Calculated properties

We ran HSE06 on r2SCAN geometries on an O atom (bonded to 1 In, 1 Ga and 2 Zn at 1.92 to 2.18 Å) in amorphous InGaZnO₄ (pristine structure from quench run 8) (remark: such values missed their lab check; a learned potential made the glass) and found that its C_Q (e²qQ/h) of ¹⁷O is 3.34 MHz.